vdW-DF-C09 gives the neutral point defect Vac_O (next to 2 Sc) in Ba2ScTaO6 [No. 123] (simulation box of 30 atoms) (remark: doubtful: the moment doesn't fit the electron count, so bands are partly filled on this k-mesh) a net spin moment of the cell of 1.032 μB and a largest spin moment on one atom of 0.210 μB.
optB86b-vdW predicts that P substituting for S (site 5 of 5) in Sn4S5Se3 [P1] (1 in 10) has a net spin moment of the cell of 1 μB and a largest spin moment on one atom of 0.199 μB.
LDA predicts that a neutral Zn vacancy in MgZnO2 [R-3m] (52-atom cell) (remark: doubtful) has a net spin moment of the cell of 1.921 μB.
GGA-PBE predicts that the neutral point defect Vac_C in SrC2-II [No. 15] (simulation box of 24 atoms) has a net spin moment of the cell of 2 μB and a largest spin moment on one atom of 0.736 μB.
GGA-PBEsol predicts that the point defect Ca_Y in YNbO4 [No. 13] (substitution level 1/4) (remark: doubtful) has a net spin moment of the cell of 0.002 μB and a largest spin moment on one atom of 0.000 μB.
PBEsol+U predicts that the neutral point defect Vac_Sr (site 2 of 2) in Sr4MgZnN4 [No. 65] (simulation box of 30 atoms) (remark: doubtful: the moment doesn't fit the electron count, so bands are partly filled on this k-mesh) has a net spin moment of the cell of 1.224 μB and a largest spin moment on one atom of 0.217 μB.
LDA predicts that the point defect N_O (site 8 of 8) in Hf3ZrO8 [No. 1] (substitution level 1/16) has a net spin moment of the cell of 1 μB and a largest spin moment on one atom of 0.484 μB.
r2SCAN+D3(BJ) predicts that the point defect P_Se (site 2 of 2) in AlSe [No. 187] (substitution level 1/16) has a net spin moment of the cell of 1.001 μB and a largest spin moment on one atom of 0.185 μB.
GGA-PBEsol predicts that In substituting for Zr in ZrHfO4 [P21/m] (1 in 4) has a net spin moment of the cell of 1 μB and a largest spin moment on one atom of 0.379 μB.
GGA-PBE gives the point defect C_N (site 2 of 6) in Sc2YInAl2N6 [No. 1] (16.7% C doping) (remark: doubtful: the moment doesn't fit the electron count, so bands are partly filled on this k-mesh) a net spin moment of the cell of 0.600 μB and a largest spin moment on one atom of 0.196 μB.
r²SCAN gives the neutral point defect Vac_Sc (site 2 of 2) in Sc4YN5 [No. 12] (simulation box of 50 atoms) (remark: doubtful) a net spin moment of the cell of 1 μB.
WC gives the point defect N_O (6-fold site) in Sc2O3 [No. 164] (16.7% N doping) a net spin moment of the cell of 0.987 μB and a largest spin moment on one atom of 0.633 μB.
LDA predicts that the point defect Bi_Sn in TiSn2Se6 [No. 164] (substitution level 1/8) (remark: doubtful) has a net spin moment of the cell of 0.003 μB and a largest spin moment on one atom of 0.000 μB.
HSE predicts that the point defect Ta_W (next to 3 S and 3 Se) in W2S3Se [No. 156] (substitution level 1/8) (remark: doubtful) has a net spin moment of the cell of 0.500 μB and a largest spin moment on one atom of 0.087 μB.
GGA-PBEsol predicts that the point defect Mn_In in CuIn2S4 [No. 141] (substitution level 1/8) has a net spin moment of the cell of 2.62 μB and a largest spin moment on one atom of 2.705 μB.
mBJ predicts that C substituting for N (next to 3 Mg and 1 Sn) in MgSnN2 [R3m] (1 in 14) has a net spin moment of the cell of 1.074 μB and a largest spin moment on one atom of 0.514 μB.
HSE gives the neutral point defect Vac_In in InGa2P3 [No. 4] (simulation box of 24 atoms) (remark: doubtful) a net spin moment of the cell of 0.500 μB and a largest spin moment on one atom of 0.288 μB.
LDA predicts that the point defect Cl_O (site 3 of 6) in Pb3ZrTi2O9 [No. 8] (substitution level 1/18) (remark: doubtful: the moment doesn't fit the electron count, so bands are partly filled on this k-mesh) has a net spin moment of the cell of 0.596 μB and a largest spin moment on one atom of 0.189 μB.
GGA-PBE predicts that the point defect P_Si (next to 4 Si) in SnSi3 [No. 160] (substitution level 1/21) (remark: doubtful: the moment doesn't fit the electron count, so bands are partly filled on this k-mesh) has a net spin moment of the cell of 0.554 μB and a largest spin moment on one atom of 0.021 μB.
rSCAN predicts that the neutral point defect Vac_Cl (site 1 of 3) in KNa4Cl5 [No. 12] (simulation box of 30 atoms) has a net spin moment of the cell of 1 μB and a largest spin moment on one atom of 0.018 μB.
PBEsol+U predicts that a neutral Fe vacancy in barium monoferrite (BaFe2S4) [I4/m] (28-atom cell) has a net spin moment of the cell of 2 μB and a largest spin moment on one atom of 3.476 μB.
GGA-PBE gives the neutral point defect Vac_N (next to 3 In and 3 Sc) in ScInGaN3 [No. 156] (simulation box of 24 atoms) (remark: doubtful: the moment doesn't fit the electron count, so bands are partly filled on this k-mesh) a net spin moment of the cell of 0.793 μB and a largest spin moment on one atom of 0.082 μB.
GGA-PBE gives a neutral P-on-Si antisite in Cs2SiAsP [Ima2] (30-atom cell) a net spin moment of the cell of 0.995 μB and a largest spin moment on one atom of 0.237 μB.
SCAN predicts that Ag substituting for Zn in Cd3ZnS3Se [Pm] (1 in 4) (remark: doubtful: the moment doesn't fit the electron count, so bands are partly filled on this k-mesh) has a net spin moment of the cell of 0.801 μB and a largest spin moment on one atom of 0.132 μB.
GGA-PBEsol gives the point defect Cd_Al (site 2 of 2) in Al5GaN6 [No. 157] (20% Cd doping) (remark: doubtful) a net spin moment of the cell of 0.935 μB.
HSEsol predicts that the point defect Al_Si (site 8 of 9) in GeSi3 [No. 156] (substitution level 1/36) (remark: doubtful) has a net spin moment of the cell of 0.000 μB and a largest spin moment on one atom of 0.000 μB.
GGA-PBE predicts that the neutral point defect Vac_Ta in rhombohedral double perovskite Ba2BiTaO6 (simulation box of 40 atoms) (remark: doubtful: the moment doesn't fit the electron count, so bands are partly filled on this k-mesh) has a net spin moment of the cell of 0.749 μB and a largest spin moment on one atom of 0.075 μB.
r²SCAN predicts that the neutral point defect Cu_i in rutile-type CaBr2 (simulation box of 24 atoms) has a net spin moment of the cell of 0.998 μB and a largest spin moment on one atom of 0.251 μB.
LDA predicts that the point defect O_Cl in Mg2PCl [No. 187] (substitution level 1/8) (remark: doubtful) has a net spin moment of the cell of 0.004 μB and a largest spin moment on one atom of 0.000 μB.
LDA gives the point defect P_S in GeSiS4 [No. 82] (substitution level 1/20) a net spin moment of the cell of 1 μB and a largest spin moment on one atom of 0.754 μB.
LDA predicts that the point defect Au_Pb in cotunnite (PbCl2) [No. 62] (substitution level 1/8) has a net spin moment of the cell of 1 μB and a largest spin moment on one atom of 0.375 μB.
revPBE predicts that the neutral point defect Vac_Sb (site 2 of 4) in In5AlSb6 [No. 25] (simulation box of 24 atoms) (remark: doubtful) has a net spin moment of the cell of 0.335 μB and a largest spin moment on one atom of 0.023 μB.